First-principles data

1. 5-layer stack of MoS2 in AbA CaC AcA CaC AcA stacking, stacking order: bottom → top, anions: uppercase: rev-vdW-DF2 (remark: not checked against measurements) valence band maximum relative to the vacuum above -5.543 eV, conduction band minimum relative to the vacuum above -4.605 eV
2. 4-layer stack of BN in Ab Ca Bc Cb stacking, stacking order: bottom → top, anions: uppercase: HSE06 on r²SCAN+rVV10 geometries (remark: not checked against measurements) valence band maximum relative to the vacuum above (at 0.95 of the way from Γ to K) -6.626 eV, share of the valence band maximum on layer 1 from the bottom 0.00 %, share of the valence band maximum on layer 2 from the bottom 1 %, share of the valence band maximum on layer 3 from the bottom 38 %, share of the valence band maximum on layer 4 from the bottom 61 %, conduction band minimum relative to the vacuum above (at M) -1.075 eV
3. CuInP$_2$S$_6$-structured CuInP$_2$S$_6$ in the monolayer limit, ε$_{xx}$ = ε$_{yy}$ = -2%, relaxed from a polar configuration, dipole along +z: PBEsol with spin-orbit coupling (remark: not checked against measurements) valence band maximum relative to the vacuum above (at Γ) -5.644 eV, conduction band minimum relative to the vacuum above (at Γ) -3.850 eV
4. bilayer of H-WSTe (Te-W-S from the bottom) on WSe2 in AbA BcB stacking, sites labeled bottom to top, uppercase for anions and lowercase for cations, strained to the same lattice parameter: rev-vdW-DF2 with spin-orbit coupling (remark: not checked against measurements) valence band maximum relative to the vacuum above (at 0.06 of the way from Γ to K) -5.948 eV, share of the valence band maximum on layer 1 from the bottom 3 %, share of the valence band maximum on layer 2 from the bottom 97 %, conduction band minimum relative to the vacuum above (at 0.56 of the way from Γ to K) -5.205 eV, share of the conduction band minimum on layer 1 from the bottom 84 %, share of the conduction band minimum on layer 2 from the bottom 16 %
5. parallel bilayer of H-WTe2 on H-MoTe2 in AbA CaC stacking, sites labeled bottom to top, uppercase for anions and lowercase for cations, strained to the same lattice parameter: r²SCAN+rVV10 (remark: not checked against measurements) valence band maximum relative to the vacuum above (at K) -4.887 eV, share of the valence band maximum on layer 1 from the bottom 0.00 %, share of the valence band maximum on layer 2 from the bottom 100 %, conduction band minimum relative to the vacuum above (at K) -3.819 eV, share of the conduction band minimum on layer 1 from the bottom 100 %, share of the conduction band minimum on layer 2 from the bottom 0.00 %
6. 5-layer stack of WSe2 in AbA BcB CbC BaB AbA stacking, stacking order: bottom → top, anions: uppercase: rev-vdW-DF2 (remark: not checked against measurements) valence band maximum relative to the vacuum above -5.122 eV, conduction band minimum relative to the vacuum above -4.087 eV
7. 3R-stacked bilayer MoSe$_2$ (AbA BcB), out-of-plane pressure of 0.5 GPa, stacking labeled bottom to top, anions in uppercase: rev-vdW-DF2 with spin-orbit coupling (remark: not checked against measurements) valence band maximum relative to the vacuum above (at Γ) -5.319 eV, share of the valence band maximum on layer 1 from the bottom 47 %, share of the valence band maximum on layer 2 from the bottom 53 %, conduction band minimum relative to the vacuum above (at 0.56 of the way from Γ to K) -4.212 eV, share of the conduction band minimum on layer 1 from the bottom 59 %, share of the conduction band minimum on layer 2 from the bottom 41 %
8. 5-layer stack of WS2 in AbA BcB AbA BcB CaC stacking, stacking order: bottom → top, anions: uppercase: LDA (remark: not checked against measurements) valence band maximum relative to the vacuum above -5.378 eV, conduction band minimum relative to the vacuum above -4.419 eV
9. an NbOI2-type monolayer of NbOI2, at +2% biaxial strain, relaxed from a polar start: r²SCAN (remark: not checked against measurements) valence band maximum relative to the vacuum above -5.503 eV, conduction band minimum relative to the vacuum above -4.208 eV
10. stack of MoSe2, MoSe2 and WSe2 (bottom to top) in AbA BcB CaC stacking, sites labeled bottom to top, uppercase for anions and lowercase for cations, strained to the same lattice parameter: r²SCAN+rVV10 (remark: not checked against measurements) valence band maximum relative to the vacuum above (at Γ) -5.249 eV, share of the valence band maximum on layer 1 from the bottom 9 %, share of the valence band maximum on layer 2 from the bottom 50 %, share of the valence band maximum on layer 3 from the bottom 40 %, conduction band minimum relative to the vacuum above (at K) -4.062 eV, share of the conduction band minimum on layer 1 from the bottom 100 %
11. parallel bilayer of CdI2-type PbCl2 on InSe in AbbA BcA stacking, sites labeled bottom to top, uppercase for anions and lowercase for cations, strained to the same lattice parameter: HSE06 on r²SCAN+rVV10 geometries (remark: not checked against measurements) valence band maximum relative to the vacuum above (at 0.19 of the way from Γ to K) -6.282 eV, share of the valence band maximum on layer 1 from the bottom 96 %, share of the valence band maximum on layer 2 from the bottom 4 %, conduction band minimum relative to the vacuum above (at Γ) -4.189 eV, share of the conduction band minimum on layer 1 from the bottom 92 %, share of the conduction band minimum on layer 2 from the bottom 8 %
12. a bilayer of α-In2Se3 (fourfold side up) on α-In2Se3 (fourfold side down) in AbBcA BaCcB stacking, at +4% biaxial strain, sites lettered from the bottom, anions in capitals: rev-vdW-DF2 (remark: not checked against measurements; rough, as the gap is nearly or fully closed) valence band maximum relative to the vacuum above -5.242 eV, conduction band minimum relative to the vacuum above -5.178 eV
13. a 3-layer stack of H-MoTe2 in AbA BcB CbC stacking, sites lettered from the bottom, anions in capitals: LDA (remark: not checked against measurements) valence band maximum relative to the vacuum above -5.002 eV, conduction band minimum relative to the vacuum above -4.197 eV
14. a bilayer of α-In2Se3-type Ga2Se3 (fourfold side down) in AbBcA CaAbC stacking, sites lettered from the bottom, anions in capitals: rev-vdW-DF2 (remark: not checked against measurements; rough, as the gap is nearly or fully closed) valence band maximum relative to the vacuum above -6.179 eV, conduction band minimum relative to the vacuum above -6.141 eV
15. a 4-layer stack of GaSe in AbbA BccB CaaC AbbA stacking, sites lettered from the bottom, anions in capitals: rev-vdW-DF2 with spin-orbit coupling (remark: not checked against measurements) valence band maximum relative to the vacuum above (at 0.11 of the way from Γ to K) -5.435 eV, share of the valence band maximum on layer 1 from the bottom 13 %, share of the valence band maximum on layer 2 from the bottom 33 %, share of the valence band maximum on layer 3 from the bottom 37 %, share of the valence band maximum on layer 4 from the bottom 17 %, conduction band minimum relative to the vacuum above (at Γ) -4.434 eV
16. single-layer SnS$_2$ stacked on polar single-layer Ga$_2$S$_3$ with the α-In$_2$Se$_3$ structure, commensurate 1×1 on 1×1 cell with the polar layer strained, its dipole moment away from SnS$_2$, contact on its octahedrally coordinated side: r²SCAN+rVV10 (remark: not checked against measurements) valence band maximum relative to the vacuum above (at 0.28 of the way from Γ to M) -7.123 eV, share of the valence band maximum on layer 1 from the bottom 5 %, share of the valence band maximum on layer 2 from the bottom 95 %, conduction band minimum relative to the vacuum above (at M) -5.160 eV, share of the conduction band minimum on layer 1 from the bottom 10 %, share of the conduction band minimum on layer 2 from the bottom 90 %